Calculated properties

formula, symmetry, method, result
Ti₅Mn₂Ga, "I4/mmm, tetragonal", r2SCAN+SOC, μ_orb of Mn (spins ∥ c) 0.013 μ_B; manganese orbital moment m_orb for S ∥ a 0.014 μ_B
Hf2FeAl3, P63/mmc, r2SCAN+SOC, μ_orb of Hf (spins ∥ c) -0.014 μ_B; μ_orb of Hf (spins ∥ [120]) -0.017 μ_B